First-principles data

| Formula | Case | Functional | Remark | E<sub>B</sub>(In 3d) − ⟨E<sub>B</sub>(In 3d, defect-free film)⟩ [eV] |
|---|---|---|---|---|
| amorphous InGaZnO4 (cooled at 3 K/ps) | In atom (neighbours O at 2.06, 2.09, 2.22, 2.23, 2.26 and 2.26 Å; nearest metal Ga at 3.02 Å; 2.8 Å from the defect) at interstitial H (charge +1; as a hydroxyl; nearest metals Ga at 2.5 Å, Zn at 2.7 Å, Zn at 2.7 Å, In at 2.8 Å and Zn at 2.8 Å) | LAK ΔSCF on r²SCAN geometries | not checked against measurements; a learned potential made the glass; without the cell's charged background, about 0.2 eV higher per unit of positive charge | 0.06 |